Calculated properties

We ran PBEsol on the (001) surface of Pd3AsSe (space group C2/m) (12.8 Å film) and found that its E_vac − E_F is 4.86 eV.